Calculated properties

formula & symmetry & system & method & remark & result & observed \\
\hline
MgCuAl2 & Cmcm & (010) surface, 4.6 Å film & DFT-PBEsol & doubtful & average DOS within approximately ±0.2 eV of the Fermi level 0.462 states/eV per atom & - \\
BC8 carbon(001) surface & - & 4.5 Å thick hydrogen-passivated film & DFT-PBEsol & - & film thickness t between the outermost non-hydrogen atom centers 2.961 Å; minimum interatomic distance excluding H atoms 1.465 Å & - \\
tetragonal WSi2 & I4/mmm & (001) surface, 7.8 Å film & r2SCAN+SOC & doubtful: it includes the strain energy of another functional's geometry & surface energy 2.6 J m-2 & - \\
lead selenite (PbSeO3) & P21/m, no. 11 & - & DFT (LDA) & doubtful: it includes the strain energy of another functional's geometry & E_form -1.2 eV atom⁻¹ & formation enthalpy = -537.6 kJ/mol (monoclinic, 298 K) \\
ordered In0.5Ga0.5As(100) surface & Pmn21, no. 31 & slab thickness = 16.5 Å & hybrid DFT (HSE06) & - & IP 5.3 eV & - \\
Si2GeN4(010) surface & P21/m, no. 11 & slab thickness = 6.0 Å & DFT-PBE & - & calculated bandgap 1.5 eV & - \\
ZrNbF6 & Fm-3m, no. 225 & - & DFT (r2SCAN) & - & a-axis length 8.314 Å & - \\
BiSbS3 & P21/m, no. 11 & 2D sheet, 3-layer slab & optB88-vdW & - & calculated bandgap 0.7 eV & - \\
anatase hafnium dioxide(001) surface & I41/amd, no. 141 & slab thickness = 10.6 Å & DFT-PBE & - & IP 5.9 eV & - \\
AlInPAs & I212121, no. 24 & - & GW (G0W0@PBE) & - & calculated bandgap 1.9 eV & - \\
Sb4SeS3I4 & Pm, no. 6 & - & PET-OMat-S+D3(BJ) (machine-learned potential) & - & volume 29 A^3/atom & - \\
orthorhombic cadmium orthostannate(010) surface & - & slab thickness = 10.0 Å & PBE+D3(BJ) & - & E_vac − E_CBM 5.2 eV & - \\
MnP-type NiSi & Pnma & (001) surface, 13.7 Å film & DFT (LDA) & - & ⟨d_NN⟩ 2.243 Å; extent of the slab's atomic coordinates along the surface normal 12.25 Å; shortest interatomic distance d_min 2.214 Å & - \\
Ta3SiGe4 & P-43m, no. 215 & - & PET-OMat-S (machine-learned potential) & - & volume 25 A^3/atom & - \\
rhombohedral LN(11-20) surface & R3c, no. 161 & slab thickness = 5.2 Å & DFT (r2SCAN) & - & E_vac − E_CBM 3.3 eV & LiNbO3 (R3c): electron affinity = 1.5 eV \\
KRb5F6 & C2/m & - & PET-MAD-S 1.6+D3(BJ) (machine-learned potential) & - & G_VRH 15.20 GPa; Young's modulus (Voigt–Reuss–Hill average) 39.67 GPa; highest zone-center phonon frequency of the computed cell 258.0 1/cm; ΔH_mix relative to KF (Fm-3m) and RbF (Fm-3m) 3.376 meV/atom; ν_H 0.305; aggregate compressional wave velocity V_P 3.788 km s⁻¹ & - \\
Tl2CdSnTe4(100) surface & I-42m, no. 121 & slab thickness = 13.0 Å & DFT-PBE & - & ⟨d_NN⟩ 3.008 Å; extent of the slab's atomic coordinates along the surface normal 11.77 Å; shortest interatomic distance d_min 2.783 Å & - \\
ZrV & Pm-3m & - & DFT-PBEsol & - & average DOS within approximately ±0.4 eV of the Fermi level 1.522 states/eV per atom; spin polarisation near the Fermi level -13.44 %; largest local magnetic moment (spin contribution) 1.483 μB & - \\
TaWC(11-20) surface & P3m1, no. 156 & slab thickness = 9.2 Å & r2SCAN+rVV10 & - & average DOS within approximately ±0.2 eV of the Fermi level 0.590 states/eV per atom & - \\
monoclinic indium monoselenide & - & - & HSE06@PBE & - & calculated smallest direct gap 1.568 eV & InSe (layered): smallest direct gap = 1.42 eV (optical) \\
HfZrTi2Si8 & Cm & - & DFT (LDA) & - & average DOS within approximately ±0.4 eV of the Fermi level 0.281 states/eV per atom & - \\
InAl2N3 & Cm, no. 8 & neutral In vacancy (V_In) (site 1 of 2), simulation box of 36 atoms & PBEsol+D3 & - & calculated maximum bandgap in the neighbourhood of the Fermi energy 1.134 eV; calculated energy gap between occupied and unoccupied states 0.059 eV & - \\
AlGa3N4 & P-43m & - & DFT-PBEsol & - & ΔH_mix relative to GaN (F-43m) and AlN (F-43m) 1.420 meV/atom & - \\
La2YScO6 & Pm, no. 6 & - & DFT-PBE & - & E_form -3.5 eV atom⁻¹ & - \\
zinc telluride (ZnTe) & - & (110) surface plane, slab thickness = 10.9 Å & PBE+D3(BJ) & - & calculated smallest direct gap 1.611 eV & bulk ZnTe (sphalerite, F-43m): band gap = 2.25 eV (at Γ) \\
ordered Hf0.75Ti0.25C & C2/m, no. 12 & neutral Hf on the Ti site (Hf_Ti), 32-atom simulation cell, with respect to the elemental phases & PET-OMat-S (machine-learned potential) & - & formation energy -0.4 eV & - \\
gold (Au) & - & (111) surface plane, slab thickness = 11.8 Å & WC & - & average DOS within approximately ±0.2 eV of the Fermi level 0.301 states/eV per atom & - \\
ZrCl3 & P63/mcm & neutral Cl interstitial, 24-atom cell, Cl-rich & rev-vdW-DF2 & - & formation energy -1.0 eV & - \\
Pt5InSi & P4/mmm & Sb substituting for Si, 1 in 4 & DFT-PBEsol & doubtful & average DOS within approximately ±0.4 eV of the Fermi level 0.333 states/eV per atom & - \\
GaAl2Sb3(010) surface & Imm2, no. 44 & slab thickness = 6.5 Å & DFT (r2SCAN) & - & IP 5.0 eV & - \\
Si2CGe(010) surface & Cm, no. 8 & slab thickness = 5.2 Å & DFT-PBEsol & - & calculated bandgap 0.0 eV & - \\
LiIr(11-20) surface & P-6m2, no. 187 & slab thickness = 5.3 Å & RPBE & - & calculated bandgap 0.0 eV & - \\